Crystal  Space group  Case  Functional  Remark  Result
Cu1 Ni1  I41/amd, No. 141  +2.25% biaxial strain in the (001) plane, other dimensions held  GGA-PBE  -  mean nearest-neighbour (NN) spacing 2.543 Å; minimum distance from Ni to its nearest neighbors 2.543 Å; distance from nickel to the furthest atom in its first coordination sphere 2.585 Å
TiVO4  I-4m2  +2.4% biaxial strain in the (110) plane  GGA-PBE  -  magnetic moment 0.17 μB/atom
ordered AlAs0.5Sb0.5  P3m1, No. 156  -  GW (G0W0@PBE)  -  theoretical band gap 0.96 eV
ordered Cd0.5Hg0.5S0.5Se0.5  P3m1, No. 156  +1.5% uniaxial strain along [11-20]  Stillinger-Weber (force field)  -  volume per atom 26.6 Å^3/atom
TaW2MoSe8  P3m1  -3.6% biaxial strain in the (0001) plane  PBE+D3(BJ)  -  relative change in the (0001) interplanar spacing 1.423 %
C1 N1 Sn2 Zr4  P-3m1, No. 164  -  GGA-PBEsol  -  crystallographic density Dx 7.583 g cm⁻³; mean nearest-neighbour (NN) spacing 2.471 Å; unit cell dimension a 3.304 Å; cell parameter along the c axis 14.55 Å; average distance from the Zr site to its 3 nearest neighbors 2.277 Å
CaSnO2  P4mm  -  r²SCAN+rVV10  doubtful: the cell is unstable against strain in DFT  VRH shear modulus G 15.86 GPa; Young's modulus (Voigt–Reuss–Hill average) 42.25 GPa; elastic modulus C11 92.26 GPa; elastic modulus C12 87.23 GPa; elastic modulus C13 23.75 GPa; elastic modulus C33 30.82 GPa
Cu2AlGaO4  P-3m1  -1% biaxial strain in the (0001) plane  GGA-PBE  -  theoretical Eg (direct) 2.024 eV
Co1 Lu1 Mn1 O4  R3m, No. 160  -4.5% biaxial strain in the (0001) plane  GGA-PBE  -  volume per atom 11.6 Å^3/atom
ordered Mg0.2Zn0.8S0.8Se0.2  R3m, No. 160  -  MACE-MPA-0 (machine-learned potential)  -  elastic modulus C44 23.09 GPa
ZrPtS4  P2/m  +3% uniaxial strain along [001], other dimensions held  PBE+D3(BJ)  -  lowest ω_opt(Γ) (< 0 if imaginary) -120.5 1/cm
F6 In1 Mn1 Na1  P321, No. 150  -  PBE+U  -  E_form -2.94 eV/atom